lithium barium arsenide (LiBaAs) in P-6m2; r2SCAN+rVV10; hole DOS mass 0.573 m₀; VB1–VB2 splitting at the VBM 0.51 eV; contrast between electron and hole directions 1.7; max(⟨me*⟩, ⟨mh*⟩) 0.28 m₀
ordered InTe0.5Se0.5 in R3m; r2SCAN meta-GGA; hole DOS mass 0.835 m₀; VB1–VB2 splitting at the VBM 0.54 eV; max(⟨me*⟩, ⟨mh*⟩) 0.34 m₀